First-principles data

r2SCAN+rVV10 predicts that TlMoCl4 in P-1 has a calculated min. direct gap of 2.04 eV. r2SCAN+rVV10 predicts that GeAs2Te4 in C2/m has a density of 6.06 g/cm^3, a decomposition energy (negative if stable) of 15 meV atom⁻¹ and an atomisation energy per atom of 2.90 eV per atom. When GeAs2Te4 (trigonal, R-3m) is measured, the density is 6.26 g/cm³ (X-ray density).